DFT results

- B₆NP₅ (Pmm2, orthorhombic), (001)-plane biaxial strain: +3%: GFN1-xTB (tight binding) electron effective mass 0.99 m_0
- GeMg₂O₆Sn₃ (Cm, monoclinic): MGGAC electron effective mass 0.78 m_0
- Cd₃Se₅TeZn₃ (P3m1, trigonal), (0001)-plane biaxial strain: +1.6%: MS-PBEl electron effective mass 0.09 m_0
- C₆H₁₄As₄O₄Te₂ (P1̄, triclinic): SOGGA11 electron effective mass 1.21 m_0